According to r2SCAN, CdAg3 (P-6m2, hexagonal) has a ΔH_f of 0.0 eV/atom.
According to MS2, MgSeO (P213, cubic) (remark: doubtful: it includes the strain energy of another functional's geometry) has a ΔH_f of -1.4 eV/atom.
According to LDA, InAl4As3Bi2 (Imm2, orthorhombic) (remark: doubtful: it includes the strain energy of another functional's geometry) has a ΔH_f of -0.2 eV/atom.
According to PET-MAD-S 1.6 (machine-learned potential), NbCuZn (P-6m2, hexagonal) has a ΔH_f of 0.0 eV/atom.
According to RPA@PBEsol, HfCo3 (Pm-3m, cubic) (remark: doubtful: it includes the strain energy of another functional's geometry) has a ΔH_f of -0.2 eV/atom.
According to PET-OMAD-S (machine-learned potential), Ca3MgAg5La3 (Imm2, orthorhombic) has a ΔH_f of -0.3 eV/atom.
According to r2SCAN, Cd5S2Se3 (Imm2) has a ΔH_f of -0.8 eV/atom.
According to PET-OMat-S (machine-learned potential), WSi5C6 (P3m1, trigonal) has a ΔH_f of -0.1 eV/atom.